Calculated properties

According to DFT-r2SCAN, an O atom (neighbours Zn at 1.88 Å (which has 4 O), In at 2.06 Å (5 O), In at 2.13 Å (6 O); 3.4 Å from the defect) at an O vacancy (charge +1; the missing O was bonded to 2 In and 1 Ga; nearest metals Ga at 1.3 Å, In at 1.9 Å, In at 2.7 Å, Ga at 3.3 Å and Zn at 3.6 Å) in reduced-density amorphous InGaZnO4 (ρ = 5.53 g cm⁻³) (remark: a learned potential made the glass; this form is never the stable one in HSE06) has a site-projected s spin magnetisation (PAW sphere) of 0.004 electrons and a l = 1 projected spin population in the atom's PAW augmentation sphere of 0.051 electrons.